optB88-vdW on rev-vdW-DF2 geometries gives an ordered monolayer of the sulfonic acid C12H26O3S (R-SO3H → RSO3* + H*, R = dodecyl, H* on a surface anion) on uncovered β-Ga2O3 (010) surface (remark: not checked against measurements; the uncoated surface has a lower, rebuilt form; a small difference, which magnifies errors) a reaction energy ΔEr per molecule inserted into the monolayer (from 1.46 to 2.91 molecules/nm², negative if downhill) of -3.9 eV and a reaction energy ΔEr per molecule inserted into the monolayer (from 2.91 to 4.37 molecules/nm², negative if downhill) of -3.9 eV.
r2SCAN on HSE06 geometries gives the (Nb_Hf + In_Hf) complex in baddeleyite-type hafnia (charge -1, spin 1/2, about C1 symmetry, nucleus: O with 1 Nb at 1.94 Å, 1 Hf at 2.10 Å and 1 In at 2.13 Å, 1.94 Å from the atom with the most spin) an integrated spin magnetization in the atom's Voronoi volume of 0.025 electrons.
RPBE on rescaled r2SCAN geometries gives an isolated 1.11 nm thick (001) slab of Al3Hf (space group I4/mmm) (D022 structure, 5 atomic layers, both faces Al-terminated, 300 K, current along [110]) (remark: not checked against measurements) a conductance per unit width in the ballistic limit (Fermi energy shifted by -0.2 eV) of 6.33 G₀/nm, a conductance per unit width in the ballistic limit (Fermi energy shifted by -0.1 eV) of 6.43 G₀/nm, a conductance per unit width in the ballistic limit (Fermi energy shifted by +0.1 eV) of 6.68 G₀/nm and a conductance per unit width in the ballistic limit (Fermi energy shifted by +0.2 eV) of 6.16 G₀/nm.
RPBE predicts that a single W adatom on Ta(110) with Ga in a quarter of its top layer (remark: not checked against measurements; the added element's arrangement is assumed) has a minimum activation energy for surface diffusion by hopping of 1.419 eV and an E_exch, barrier for swapping with a top-layer atom of 0.951 eV.
transition-state theory on HSE06-D3(BJ)//r2SCAN+rVV10 with a ωB97M-V cluster correction predicts that the etch step (*Ge)2(*GeH)GeCl + H2O(g) → (*Ge)2GeCl(OH) + *GeH2 (H2O breaking the Ge-Ge dimer bond) on (2×1) Ge(100) with one hydrogen atom chemisorbed on each atom of the surface dimers (1.28 nm² cell) (remark: r2SCAN+rVV10 missed its lab check on barriers) has a log₁₀[r(1 Torr, 25 °C)/s⁻¹] for reaction from the gas phase (r per free site) of -15.9, a log₁₀[r(1 Torr, 250 °C)/s⁻¹] for reaction from the gas phase (r per free site) of -8.0, a log₁₀[r(1 Torr, 600 °C)/s⁻¹] for reaction from the gas phase (r per free site) of -3.6, a log₁₀[k(25 °C)/s⁻¹] for reaction from the adsorbed complex of -10.4 and a log₁₀[k(250 °C)/s⁻¹] for reaction from the adsorbed complex of -1.0.
DFT-HSE06 gives amorphous indium aluminum zinc oxide (In:Al:Zn = 3:1:2 in atomic ratio) with interstitial hydrogen (remark: a learned potential made the glass; not checked against measurements; leaves out levels buried in the valence band; some of its traps are shallow in r2SCAN, and may ionise in a larger cell) a σ(εKS) of the filled defect level over sites, charge -1, OH group with two trapped electrons nearby of 0.42 eV.
r2SCAN+rVV10 on rev-vdW-DF2 geometries predicts that an ordered monolayer of the phosphonic acid C12H11O3P (R-PO(OH)2 → RPO3H* + H*, R = biphenyl-4-yl, H* on a surface anion) on clean (10-10) facet of AlN (4.32 molecules per nm², 2 per cell) (remark: not checked against measurements; protons moved, so the layer isn't quite the equation's product; the molecules pull a cation off the surface, and may etch it) has a per-molecule reaction energy ΔEr (from the uncoated surface and gaseous reactant, ΔEr < 0 favorable) of -6.56 eV.
ωB97M-V//r2SCAN+rVV10 gives the reaction H2(g) + Cl* → H* + HCl(g) (exchange with a surface group; the molecule's H atom bonds to the surface group's Cl atom, and the rest of the molecule stays on the surface) at a surface In atom on otherwise clean InSb(110) (a neighbouring Sb bears H, 1.80 nm² cell) (remark: not checked against measurements) an energy of adsorption before reaction, with negative values for bound states of -0.13 eV, a reaction energy from separated reactants to separated products of 1.23 eV, an E(adsorbed products) − E(separated reactants), before desorption of 0.77 eV and an energy needed to release the adsorbed product into the gas phase of 0.46 eV.